Computed values

- non-crystalline Ge40S34Se26: r2SCAN+rVV10 (remark: a learned potential made the glass; this method failed its lab check; its conductivities tend to be low) thermal conductivity at 100 K from Allen-Feldman theory 0.164 W/mK, thermal conductivity at 150 K from Allen-Feldman theory 0.180 W/mK, thermal conductivity at 200 K from Allen-Feldman theory 0.187 W/mK, thermal conductivity at 250 K from Allen-Feldman theory 0.191 W/mK, thermal conductivity at 400 K from Allen-Feldman theory 0.196 W/mK, thermal conductivity at 500 K from Allen-Feldman theory 0.197 W/mK
- non-crystalline As16Se84: r2SCAN+rVV10 (remark: a learned potential made the glass; this method failed its lab check; its conductivities tend to be low) thermal conductivity at 600 K from Allen-Feldman theory 0.143 W/mK
- non-crystalline Ge17Te83: r2SCAN+rVV10 (remark: a learned potential made the glass; this method failed its lab check; its conductivities tend to be low) thermal conductivity at 600 K from Allen-Feldman theory 0.128 W/mK
- non-crystalline As16Ge11Te73: r2SCAN+rVV10 (remark: a learned potential made the glass; this method failed its lab check; its conductivities tend to be low) thermal conductivity at 100 K from Allen-Feldman theory 0.124 W/mK, thermal conductivity at 150 K from Allen-Feldman theory 0.128 W/mK, thermal conductivity at 200 K from Allen-Feldman theory 0.129 W/mK, thermal conductivity at 250 K from Allen-Feldman theory 0.130 W/mK, thermal conductivity at 400 K from Allen-Feldman theory 0.131 W/mK, thermal conductivity at 500 K from Allen-Feldman theory 0.131 W/mK
- amorphous Y41Zr38Hf21 oxide: r2SCAN+rVV10 (remark: a learned potential made the glass; this method failed its lab check; its conductivities tend to be low) thermal conductivity at 600 K from Allen-Feldman theory 1.05 W/mK
- non-crystalline Ag3.9Sb33.6Te62.5: r2SCAN+rVV10 (remark: a learned potential made the glass; this method failed its lab check; its conductivities tend to be low) thermal conductivity at 600 K from Allen-Feldman theory 0.150 W/mK
- non-crystalline Zr0.5Bi0.28Ti0.22O1.86: r2SCAN+rVV10 (remark: a learned potential made the glass; this method failed its lab check; its conductivities tend to be low) thermal conductivity at 100 K from Allen-Feldman theory 0.368 W/mK, thermal conductivity at 150 K from Allen-Feldman theory 0.529 W/mK, thermal conductivity at 200 K from Allen-Feldman theory 0.649 W/mK, thermal conductivity at 250 K from Allen-Feldman theory 0.733 W/mK, thermal conductivity at 400 K from Allen-Feldman theory 0.867 W/mK, thermal conductivity at 500 K from Allen-Feldman theory 0.908 W/mK
- non-crystalline As32Ge10S58: r2SCAN+rVV10 (remark: a learned potential made the glass; this method failed its lab check; its conductivities tend to be low) thermal conductivity at 100 K from Allen-Feldman theory 0.154 W/mK, thermal conductivity at 150 K from Allen-Feldman theory 0.171 W/mK, thermal conductivity at 200 K from Allen-Feldman theory 0.180 W/mK, thermal conductivity at 250 K from Allen-Feldman theory 0.185 W/mK, thermal conductivity at 400 K from Allen-Feldman theory 0.192 W/mK, thermal conductivity at 500 K from Allen-Feldman theory 0.194 W/mK
- non-crystalline C–H (53 at.% C and 47 at.% H, density 1.506 g/cm³): r2SCAN+rVV10 (remark: a learned potential made the glass; this method failed its lab check; its conductivities tend to be low) thermal conductivity at 600 K from Allen-Feldman theory 0.858 W/mK
- non-crystalline Ga0.63Zn0.32Sn0.05O1.365: r2SCAN+rVV10 (remark: a learned potential made the glass; this method failed its lab check; its conductivities tend to be low) thermal conductivity at 600 K from Allen-Feldman theory 0.913 W/mK
- non-crystalline Ge15Se35Te50: r2SCAN+rVV10 (remark: a learned potential made the glass; this method failed its lab check; its conductivities tend to be low) thermal conductivity at 100 K from Allen-Feldman theory 0.114 W/mK, thermal conductivity at 150 K from Allen-Feldman theory 0.118 W/mK, thermal conductivity at 200 K from Allen-Feldman theory 0.119 W/mK, thermal conductivity at 250 K from Allen-Feldman theory 0.120 W/mK, thermal conductivity at 400 K from Allen-Feldman theory 0.121 W/mK, thermal conductivity at 500 K from Allen-Feldman theory 0.121 W/mK
- non-crystalline Ti0.57Zr0.23Pb0.2O1.8: r2SCAN+rVV10 (remark: a learned potential made the glass; this method failed its lab check; its conductivities tend to be low) thermal conductivity at 600 K from Allen-Feldman theory 1.03 W/mK
- non-crystalline Zn0.73Hf0.19In0.08O1.23: r2SCAN+rVV10 (remark: a learned potential made the glass; this method failed its lab check; its conductivities tend to be low) thermal conductivity at 600 K from Allen-Feldman theory 0.848 W/mK
- non-crystalline In0.41Sn0.36Ga0.23O1.68: r2SCAN+rVV10 (remark: a learned potential made the glass; this method failed its lab check; its conductivities tend to be low) thermal conductivity at 100 K from Allen-Feldman theory 0.428 W/mK, thermal conductivity at 150 K from Allen-Feldman theory 0.569 W/mK, thermal conductivity at 200 K from Allen-Feldman theory 0.667 W/mK, thermal conductivity at 250 K from Allen-Feldman theory 0.736 W/mK, thermal conductivity at 400 K from Allen-Feldman theory 0.842 W/mK, thermal conductivity at 500 K from Allen-Feldman theory 0.874 W/mK
- non-crystalline Ge35Te65: r2SCAN+rVV10 (remark: a learned potential made the glass; this method failed its lab check; its conductivities tend to be low) thermal conductivity at 600 K from Allen-Feldman theory 0.142 W/mK
- melt-quenched amorphous silicon zinc oxide (Zn/(Si+Zn) = 0.14): r2SCAN+rVV10 (remark: a learned potential made the glass; this method failed its lab check; its conductivities tend to be low) thermal conductivity at 100 K from Allen-Feldman theory 0.456 W/mK, thermal conductivity at 150 K from Allen-Feldman theory 0.621 W/mK, thermal conductivity at 200 K from Allen-Feldman theory 0.734 W/mK, thermal conductivity at 250 K from Allen-Feldman theory 0.817 W/mK, thermal conductivity at 400 K from Allen-Feldman theory 0.964 W/mK, thermal conductivity at 500 K from Allen-Feldman theory 1.02 W/mK
- non-crystalline Se58Si42: r2SCAN+rVV10 (remark: a learned potential made the glass; this method failed its lab check; its conductivities tend to be low) thermal conductivity at 100 K from Allen-Feldman theory 0.134 W/mK, thermal conductivity at 150 K from Allen-Feldman theory 0.151 W/mK, thermal conductivity at 200 K from Allen-Feldman theory 0.162 W/mK, thermal conductivity at 250 K from Allen-Feldman theory 0.168 W/mK, thermal conductivity at 400 K from Allen-Feldman theory 0.177 W/mK, thermal conductivity at 500 K from Allen-Feldman theory 0.180 W/mK
- non-crystalline Si0.53Al0.47OxNy (N/(N+O) = 0.37): r2SCAN+rVV10 (remark: a learned potential made the glass; this method failed its lab check; its conductivities tend to be low) thermal conductivity at 600 K from Allen-Feldman theory 1.57 W/mK
- non-crystalline Si–B–C–H (52 at.% Si, 7 at.% B, 23 at.% C and 18 at.% H, density 1.902 g/cm³): r2SCAN+rVV10 (remark: a learned potential made the glass; this method failed its lab check; its conductivities tend to be low) thermal conductivity at 600 K from Allen-Feldman theory 0.595 W/mK
- amorphous As13Ge10Te77: r2SCAN+rVV10 (remark: a learned potential made the glass; this method failed its lab check; its conductivities tend to be low) thermal conductivity at 600 K from Allen-Feldman theory 0.127 W/mK
- non-crystalline Hf0.57Si0.24Mg0.19O1.81: r2SCAN+rVV10 (remark: a learned potential made the glass; this method failed its lab check; its conductivities tend to be low) thermal conductivity at 100 K from Allen-Feldman theory 0.363 W/mK, thermal conductivity at 150 K from Allen-Feldman theory 0.508 W/mK, thermal conductivity at 200 K from Allen-Feldman theory 0.617 W/mK, thermal conductivity at 250 K from Allen-Feldman theory 0.696 W/mK, thermal conductivity at 400 K from Allen-Feldman theory 0.828 W/mK, thermal conductivity at 500 K from Allen-Feldman theory 0.870 W/mK
- non-crystalline Zr0.73Si0.27O2: r2SCAN+rVV10 (remark: a learned potential made the glass; this method failed its lab check; its conductivities tend to be low) thermal conductivity at 600 K from Allen-Feldman theory 1.08 W/mK
- non-crystalline Al0.74Hf0.16Lu0.1O1.58: r2SCAN+rVV10 (remark: a learned potential made the glass; this method failed its lab check; its conductivities tend to be low) thermal conductivity at 100 K from Allen-Feldman theory 0.396 W/mK, thermal conductivity at 150 K from Allen-Feldman theory 0.619 W/mK, thermal conductivity at 200 K from Allen-Feldman theory 0.795 W/mK, thermal conductivity at 250 K from Allen-Feldman theory 0.928 W/mK, thermal conductivity at 400 K from Allen-Feldman theory 1.15 W/mK, thermal conductivity at 500 K from Allen-Feldman theory 1.23 W/mK
- non-crystalline In0.79Mg0.21O1.395: r2SCAN+rVV10 (remark: a learned potential made the glass; this method failed its lab check; its conductivities tend to be low) thermal conductivity at 100 K from Allen-Feldman theory 0.436 W/mK, thermal conductivity at 150 K from Allen-Feldman theory 0.584 W/mK, thermal conductivity at 200 K from Allen-Feldman theory 0.688 W/mK, thermal conductivity at 250 K from Allen-Feldman theory 0.760 W/mK, thermal conductivity at 400 K from Allen-Feldman theory 0.866 W/mK, thermal conductivity at 500 K from Allen-Feldman theory 0.897 W/mK
- non-crystalline Hf0.8Zr0.2OxNy (N/(N+O) = 0.5): r2SCAN+rVV10 (remark: a learned potential made the glass; this method failed its lab check; its conductivities tend to be low) thermal conductivity at 100 K from Allen-Feldman theory 0.415 W/mK, thermal conductivity at 150 K from Allen-Feldman theory 0.565 W/mK, thermal conductivity at 200 K from Allen-Feldman theory 0.681 W/mK, thermal conductivity at 250 K from Allen-Feldman theory 0.767 W/mK, thermal conductivity at 400 K from Allen-Feldman theory 0.908 W/mK, thermal conductivity at 500 K from Allen-Feldman theory 0.952 W/mK
- non-crystalline Ta0.5Ti0.5O2.25: r2SCAN+rVV10 (remark: a learned potential made the glass; this method failed its lab check; its conductivities tend to be low) thermal conductivity at 100 K from Allen-Feldman theory 0.400 W/mK, thermal conductivity at 150 K from Allen-Feldman theory 0.564 W/mK, thermal conductivity at 200 K from Allen-Feldman theory 0.685 W/mK, thermal conductivity at 250 K from Allen-Feldman theory 0.775 W/mK, thermal conductivity at 400 K from Allen-Feldman theory 0.926 W/mK, thermal conductivity at 500 K from Allen-Feldman theory 0.975 W/mK
- amorphous Ta52Hf48 oxide: r2SCAN+rVV10 (remark: a learned potential made the glass; this method failed its lab check; its conductivities tend to be low) thermal conductivity at 600 K from Allen-Feldman theory 0.894 W/mK
- non-crystalline Zn0.66W0.18Mg0.09Ga0.07O1.395: r2SCAN+rVV10 (remark: a learned potential made the glass; this method failed its lab check; its conductivities tend to be low) thermal conductivity at 600 K from Allen-Feldman theory 0.743 W/mK
- amorphous Si66Al34 oxynitride with 40% N: r2SCAN+rVV10 (remark: a learned potential made the glass; this method failed its lab check; its conductivities tend to be low) thermal conductivity at 100 K from Allen-Feldman theory 0.471 W/mK, thermal conductivity at 150 K from Allen-Feldman theory 0.728 W/mK, thermal conductivity at 200 K from Allen-Feldman theory 0.921 W/mK, thermal conductivity at 250 K from Allen-Feldman theory 1.06 W/mK, thermal conductivity at 400 K from Allen-Feldman theory 1.32 W/mK, thermal conductivity at 500 K from Allen-Feldman theory 1.40 W/mK
- amorphous Si70Zn30 oxide: r2SCAN+rVV10 (remark: a learned potential made the glass; this method failed its lab check; its conductivities tend to be low) thermal conductivity at 600 K from Allen-Feldman theory 0.850 W/mK
- amorphous As18Se43S39: r2SCAN+rVV10 (remark: a learned potential made the glass; this method failed its lab check; its conductivities tend to be low) thermal conductivity at 600 K from Allen-Feldman theory 0.138 W/mK
- amorphous Ti48La32Nb20 oxide: r2SCAN+rVV10 (remark: a learned potential made the glass; this method failed its lab check; its conductivities tend to be low) thermal conductivity at 600 K from Allen-Feldman theory 0.984 W/mK